Relaxed structures from a DFT study of interstitial O near the interface of amorphous HfO2 on amorphous InGaZnO4

They can include metastable forms and reference structures, such as a clean host or a free molecule. Learned potentials proposed many of the starting structures, and made any amorphous part.

A periodic cell (Ga40Hf80In40O321Zn40, charge -2), relaxed in HSE06:
521
Lattice="11 11 0 -11 11 0 0 0 26.3517" pbc="T T T"
O 5.992 8.383 0.019
O 8.002 12.161 0.019
O -5 8.364 0.099
O -3.163 11.855 0.065
In 1.705 9.335 0.216
In 1.624 20.291 0.222
O 4.228 5.747 0.44
O 4.293 16.759 0.406
O -5.849 11.069 0.467
O -7.613 8.305 0.624
O 4.86 11.219 0.601
Ga 0.828 4.309 0.703
O 3.375 8.272 0.74
In -1.33 2.053 0.919
O -0.636 5.605 0.901
In -1.529 13.085 0.877
Ga 1.052 15.233 0.893
Zn -5.762 13.011 1.003
O 0.18 7.972 1.092
Zn 5.133 13.091 1.077
O -0.189 16.605 1.124
O 0.132 19.018 1.067
O 7.571 9.728 1.363
Zn 6.911 7.396 1.525
O -3.35 9.672 1.546
O -3.836 5.448 1.743
Zn -4.006 7.572 1.656
O -3.99 16.341 1.66
Ga -2.067 16.402 1.69
In -6.231 9.548 1.796
In 4.895 9.562 1.783
In -1.339 20.562 1.844
O 0.699 2.774 1.944
In -1.288 9.523 1.873
O -10.245 10.322 1.871
O 0.744 10.28 1.869
Zn 7.238 11.576 1.855
In -9.077 12.02 1.871
O 1.792 5.312 1.996
In 1.925 12.007 1.997
Zn -3.757 11.519 2.067
O -7.354 13.152 2.214
O 0.857 13.816 2.167
O 2.021 16.267 2.205
In 3.643 17.58 2.229
O -2.226 18.295 2.152
Ga -2.021 5.481 2.274
In 3.58 6.609 2.252
O -2.19 7.425 2.35
Ga 0.585 6.729 2.429
O 3.653 13.141 2.359
O -4.394 13.366 2.395
O 6.609 13.395 2.363
Ga 0.647 17.739 2.421
O -1.749 14.727 2.533
O -1.772 3.635 2.648
O 9.229 11.803 2.643
O -1.785 11.88 2.661
O 5.335 7.727 2.756
O -5.672 7.754 2.782
Zn 2.942 3.772 2.911
O 3.217 10.362 2.886
O -7.784 10.46 2.85
Zn -4.845 15.175 2.924
Zn 6.198 15.18 2.936
O 1.995 18.853 3.005
Zn 2.96 14.721 3.125
O 1.903 7.762 3.156
O -5.148 10.805 3.399
O 5.913 10.823 3.359
O 4.472 4.873 3.501
Ga -9.365 9.608 3.534
Ga 1.624 9.57 3.59
O 4.564 15.899 3.575
O -0.557 5.888 3.651
Zn 4.278 11.83 3.745
Zn -6.741 11.932 3.72
In 0.096 3.815 3.778
Zn 8.119 13.373 3.79
Zn -2.82 13.515 3.776
In 0.091 14.998 3.817
O -0.732 9.302 3.941
O -0.335 17.057 3.856
O -0.778 20.261 3.884
O -9.785 11.603 4.105
O 1.219 11.553 4.123
In -1.86 18.466 4.427
O -3.345 5.975 4.547
In -1.9 7.595 4.533
O 1.977 3.988 4.596
In 10.194 11.324 4.574
In -0.813 11.393 4.585
O -3.389 16.967 4.583
In -5.233 7.136 4.732
In 5.805 7.16 4.722
Ga 6.887 10.342 4.809
O 1.963 14.94 4.795
O 7.31 8.608 4.912
Ga -4.16 10.351 4.854
O 3.692 6.84 4.954
O -3.749 8.611 4.995
O 6.801 14.246 5.043
O 3.654 17.857 4.97
O -4.196 14.238 5.054
O -0.77 2.609 5.192
O 8.192 11.655 5.227
O -0.82 13.688 5.156
O -2.816 11.622 5.252
O -8.975 9.411 5.404
O 3.769 12.61 5.427
O -7.245 12.684 5.417
O 2.023 9.389 5.46
In 3.613 4.833 5.561
In 3.604 15.88 5.618
Ga -3.752 4.798 5.894
Ga -3.767 15.788 5.926
Zn 5.452 13.138 6.038
Ga 3.004 8.005 6.149
In -8.99 11.593 6.071
In 2.011 11.615 6.096
Zn -5.543 13.134 6.074
Ga -8.021 8.039 6.153
O -5.366 5.61 6.339
O 6.019 11.045 6.31
O -5.021 11.074 6.333
O -5.398 16.575 6.339
O -1.078 7.499 6.466
O -0.047 10.766 6.5
O -1.153 18.505 6.475
O -0.055 21.718 6.494
O -6.274 8.477 6.746
O 4.747 8.471 6.735
Zn 0.386 8.803 6.741
Zn 0.33 19.764 6.731
Ga -0.356 3.035 6.925
Ga -0.352 14.056 6.907
Ga -3.242 11.963 7.081
Ga 7.745 11.963 7.069
O 0.067 4.745 7.443
O -2.676 4.904 7.396
O 1.821 7.413 7.403
O -2.702 15.883 7.439
O 1.79 18.439 7.401
Ga -6.129 10.148 7.478
Ga 4.877 10.154 7.452
O 0.037 15.76 7.466
O 1.001 1.9 7.59
O 3.272 4.502 7.587
Ga -1.23 6.083 7.578
O 1 12.932 7.609
O 3.263 15.529 7.625
Ga -1.274 17.094 7.586
Zn -5.442 6.983 7.739
Zn 5.552 6.959 7.721
O -7.88 10.691 7.694
O 3.136 10.716 7.698
O -4.506 13.218 7.735
O 6.474 13.231 7.693
O -1.805 2.168 7.756
O -1.79 13.17 7.759
Zn 1.734 5.607 8.111
O -2.535 10.594 8.086
O 8.451 10.609 8.101
Zn 1.703 16.621 8.117
In -0.603 11.396 8.438
In 10.399 11.385 8.426
O -3.822 7.313 8.718
O 7.183 7.297 8.687
O 0.592 9.538 8.819
O 0.582 20.543 8.849
In -3.199 3.464 8.903
O -5.256 10.401 9.043
O 5.733 10.423 9.033
In -3.17 14.428 8.955
Zn 2.055 2.283 9.121
Ga 2.364 10.009 9.245
Zn 2.032 13.294 9.166
Ga 4.227 4.537 9.256
O 4.529 6.429 9.277
O -0.753 6.671 9.323
In -3.434 9.221 9.292
In 7.544 9.203 9.265
Ga -8.638 10.002 9.26
Ga 4.199 15.564 9.28
O 4.491 17.464 9.263
O -0.768 17.654 9.344
Zn 5.501 12.413 9.428
Zn -5.456 12.377 9.466
O -7.038 13.688 9.525
O 3.941 13.707 9.561
Ga -0.095 8.326 10.044
O 3.629 8.901 9.963
O -4.872 15.483 10.021
O 6.105 15.513 9.989
O 2.393 5.441 10.12
O -7.393 8.929 10.068
O 2.378 16.413 10.148
Ga -0.125 19.327 10.054
O -8.855 11.491 10.26
O 2.151 11.475 10.282
O 7.174 12.985 10.27
O -0.907 0.938 10.385
O -0.905 11.901 10.403
O -3.801 12.956 10.353
In 6.351 6.603 10.539
Ga 3.164 7.157 10.545
O -2.012 3.988 10.594
In -4.682 6.635 10.567
O -1.703 9.024 10.606
Ga 3.138 18.146 10.553
O -1.743 20.024 10.602
O -2.04 14.961 10.699
Ga -1.392 5.71 10.781
Ga -1.385 16.681 10.803
O 1.384 2.791 10.903
Ga 4.896 9.871 11.05
O 1.391 13.772 10.969
O 1.391 7.948 11.073
O -4.49 8.808 11.107
O 6.454 8.786 11.071
Ga -6.071 9.836 11.132
O 1.354 18.901 11.07
O -5.981 11.664 11.289
O 5.047 11.69 11.281
In 8.32 11.691 11.337
Zn -10.349 11.638 11.537
In -2.616 11.73 11.473
In -7.609 12.87 11.526
Ga 1.722 4.431 11.62
O -2.825 6.463 11.622
Zn 0.645 11.648 11.562
In 3.396 12.864 11.57
O -2.818 17.462 11.621
Zn -4.147 14.413 11.722
Zn 6.793 14.405 11.669
Ga 1.694 15.432 11.68
O -6.468 6.758 11.845
O -0.005 5.213 11.883
O 4.57 6.746 11.885
O -0.039 16.214 11.961
O 3.536 3.94 12.101
O 3.489 14.931 12.186
In -1.127 3.261 12.433
O 0.266 20.966 12.536
In -2.349 8.504 12.555
O 0.266 10.007 12.62
In -1.146 14.341 12.63
In -2.399 19.467 12.556
O 4.169 9.431 12.705
Ga 4.495 5.223 12.889
O -6.655 9.447 12.855
O 7.952 13.203 12.859
Ga 4.477 16.261 12.862
Ga 1.048 8.374 12.955
O 8.102 10.539 12.988
O -3.012 13.229 12.995
Ga 1.04 19.349 12.952
O -2.878 10.553 13.109
O 6.2 15.579 13.116
O -0.173 1.621 13.165
O -0.171 12.637 13.199
O -4.782 15.545 13.211
O -0.59 7.495 13.341
Zn 5.477 8.235 13.346
O 2.711 12.049 13.348
O -8.334 12.08 13.291
O 2.011 6.742 13.432
O 2.007 17.745 13.43
O -0.607 18.523 13.465
O 1.242 3.968 13.552
O 1.191 15 13.631
Zn -3.219 5.827 13.691
Zn -5.316 8.439 13.661
O 7.192 7.664 13.785
Zn -3.254 16.855 13.801
O -3.659 7.686 13.87
Zn 10.291 10.787 13.915
O -1.574 4.62 13.964
Hf 0.241 5.741 14.103
Zn 3.29 10.319 14.139
Zn -7.663 10.427 14.122
Zn -0.617 10.828 14.078
O -1.629 15.724 14.142
Hf 0.258 16.781 14.249
Hf 1.494 2.193 14.46
Hf 1.485 13.172 14.461
Hf 7.443 12.027 14.584
O 4.24 5.515 14.709
O 4.294 16.603 14.681
O 1.936 19.958 14.665
O 1.817 8.888 14.75
Hf -3.466 12.024 14.759
O 5.663 13.333 15.033
Hf 2.979 7.162 15.237
O 4.677 8.246 15.184
O -5.269 13.276 15.167
Hf 3.079 18.262 15.187
O -6.172 8.282 15.432
O 8.989 10.938 15.356
Hf -5.364 15.254 15.434
Hf 5.667 15.289 15.386
O -1.897 11.061 15.509
O -10.312 11.404 15.456
O -3.621 5.155 15.612
O 6.066 10.934 15.618
O 0.733 11.391 15.589
O 8.459 13.392 15.689
O 1.667 5.66 15.802
O -4.83 10.853 15.796
O -3.753 16.329 15.832
O 1.712 16.88 15.825
O 0.126 2.856 15.89
O -0.765 6.01 15.895
O -2.478 13.465 15.865
O -8.062 13.671 15.856
O 2.899 13.669 15.878
O 0.231 13.906 15.896
O -7.659 10.867 16.029
O 3.425 10.718 16.054
Hf -1.789 4.296 16.176
O -0.672 16.952 16.152
Hf -1.874 15.364 16.384
Hf -0.972 1.227 16.522
Hf 4.49 12.328 16.464
O 7.54 8.44 16.619
Hf 5.753 9.156 16.622
Hf -9.587 9.874 16.625
Hf -6.366 12.257 16.617
Hf 1.26 9.729 16.715
Hf -0.879 12.334 16.827
O -3.436 7.741 16.895
Hf -4.96 9.039 16.928
O -0.113 19.423 16.936
O 2.403 7.84 17.109
O -0.182 8.207 17.099
O 2.522 18.985 17.082
O 5.401 15.335 17.332
Hf 0.648 6.388 17.425
O -5.692 15.235 17.352
Hf 1.846 3.364 17.496
Hf 1.611 14.251 17.517
Hf 0.797 17.703 17.494
O -0.064 4.334 17.66
O 5.087 7.457 17.763
O -0.618 10.498 17.812
O 10.483 10.682 17.758
Hf -1.968 19.939 17.839
O -2.667 4.635 17.947
O -0.546 14.726 17.889
O -5.822 7.497 18.036
O 5.758 12.53 17.989
Hf -1.976 8.586 18.099
O -4.973 12.505 18.138
O -2.921 15.559 18.11
Hf -4.413 17.088 18.067
Hf -4.265 6.062 18.177
O -1.625 2.032 18.261
O -3.45 9.945 18.303
O 2.267 10.168 18.338
O -7.423 13.229 18.283
O 3.338 13.312 18.323
O 5.1 9.941 18.435
O -6.083 10.04 18.438
O -8.788 10.291 18.353
O 0.915 12.612 18.368
O 7.987 10.535 18.482
O -1.98 12.602 18.501
O 1.908 16.058 18.484
O 1.122 1.971 18.632
O 2.141 5.152 18.564
O -2.951 18.316 18.864
Hf -7.484 8.514 19.014
Hf 3.568 8.506 18.971
O -0.422 17.213 19.075
Hf -5.589 14.226 19.248
Hf 5.132 14.225 19.159
Hf -1.174 3.789 19.293
O -0.449 6.114 19.316
O -2.9 7.118 19.264
Hf -1.709 14.474 19.503
O 1.626 18.714 19.517
O 1.668 7.729 19.645
Hf 9.654 11.445 19.59
Hf -8.37 11.852 19.645
O -5.28 16.368 19.619
O -5.25 5.267 19.714
Hf -4.73 11.051 19.657
Hf -1.203 11.184 19.736
Hf 6.282 11.266 19.674
Hf 2.537 11.747 19.68
O -1.063 19.954 19.802
O -1.042 8.96 19.929
O 6.771 13.502 20.154
O 4.52 12.245 20.346
O -3.801 14.012 20.256
Hf 1.176 16.644 20.339
Hf 1.331 5.749 20.356
O -6.224 12.325 20.416
O -10.473 11.185 20.544
Hf -1.764 17.941 20.488
O -2.389 4.713 20.57
O 4.249 7.569 20.607
O -7.997 9.927 20.585
O 3.064 9.88 20.597
O 0.655 11.028 20.589
O -1.282 2.183 20.729
O 0.437 3.995 20.681
O -6.821 7.57 20.666
O -2.956 10.965 20.724
O 0.26 14.927 20.672
O -6.774 14.791 20.798
O 4.102 14.788 20.808
O -2.189 15.992 20.828
Hf -1.785 6.615 20.946
O 8.084 11.194 20.866
O -1.224 12.918 20.863
Hf 0.859 9.03 21.021
Hf 0.755 20.138 20.973
O 5.977 9.872 21.193
O -8.654 12.976 21.344
O -5.062 9.823 21.403
O 2.223 12.953 21.355
Hf 4.516 5.729 21.547
Hf 4.569 16.681 21.589
O 0.052 17.999 21.59
O 0.125 7.016 21.729
Hf 0.43 2.167 21.798
Hf 7.447 14.495 21.765
O -3.126 7.772 21.861
O 2.408 16.863 21.906
O -2.984 18.779 21.854
O 2.443 5.876 21.991
Hf 0.374 13.267 21.973
Hf -3.444 14.906 22.101
Hf -6.866 9.181 22.248
O -4.645 16.472 22.157
O -4.568 5.17 22.276
Hf 4.282 9.221 22.278
Hf 7.867 9.754 22.253
Hf -6.811 13.322 22.338
Hf 4.077 13.272 22.329
Hf -3.144 9.714 22.35
O -0.799 20.568 22.398
O -0.974 9.55 22.511
O 2.029 19.617 22.494
O 2.101 8.647 22.575
O -6.953 11.208 22.819
O -2.13 5.604 22.886
O 4.165 11.175 22.872
O 6.082 13.394 22.901
O -4.777 13.525 22.956
O -5.972 7.349 23.075
O 4.809 7.314 23.115
O 4.117 4.269 23.222
O 4.064 15.253 23.214
O -2.386 2.81 23.278
O -2.167 13.816 23.318
O 0.661 0.784 23.376
Hf 1.409 17.929 23.397
O 0.349 3.331 23.458
Hf 1.484 6.956 23.464
O 0.604 11.786 23.475
O -2.644 16.332 23.49
Hf -4.029 17.924 23.516
Hf -3.846 6.702 23.551
O 6.526 9.047 23.64
O 0.449 14.399 23.63
O 8.515 10.789 23.941
O -2.512 11.069 23.93
O -3.819 8.743 24.062
Hf -1.348 4.335 24.288
Hf -0.62 10.38 24.334
O 3.205 13.022 24.269
O -7.734 13.083 24.288
Hf -0.532 21.356 24.285
O -7.101 9.244 24.453
Hf -3.587 12.811 24.526
O -0.117 17.076 24.482
O -0.003 6.008 24.55
O 3.778 9.274 24.631
O -4.904 11.237 24.55
Hf -1.319 15.304 24.585
O 2.85 17.343 24.644
O 2.834 6.285 24.723
Hf 7.15 13.095 24.723
O 6.144 11.321 24.827
O -2.683 18.871 24.823
O 0.612 19.607 24.789
Hf 1.193 2.057 24.939
O -5.209 5.818 24.874
O 5.864 5.912 24.942
O 0.581 8.609 24.863
Hf -6.901 11.206 24.858
Hf 4.121 11.217 24.951
Hf 1.196 13.011 25.069
Hf 3.943 4.349 25.194
Hf 3.99 15.366 25.179
O -2.632 6.468 25.298
Hf -6.526 7.419 25.316
Hf 4.432 7.412 25.393
O -2.871 3.764 25.517
Hf 7.449 9.743 25.541
O 5.494 14.045 25.743
O -2.77 14.253 25.743
O -0.148 0.82 25.809
Hf -0.894 7.255 25.848
O -1.734 9.217 25.846
Hf -3.766 9.928 25.787
O -5.523 14.133 25.807
Hf -1.01 18.3 25.841
O -0.314 3.343 25.894
O -0.319 11.769 25.877
O 2.206 3.651 25.994
O -1.465 20.521 26.044
O -8.621 11.341 26.106
O 2.275 11.397 26.137
O -0.183 14.295 26.101
O 2.336 14.598 26.077
O -2.19 16.642 26.11
Zn -4.073 5.067 26.246
Zn -4.157 15.703 26.162
